Computed values

Q: What does HSE give for ScNdOS2 (P4/nmm)?
A: The calculated E_gap is 0.0 eV.

Task: estimate the BEEF-vdW result for Sn4CuAu2 (R-3m).
Answer: calculated E_gap 0.0 eV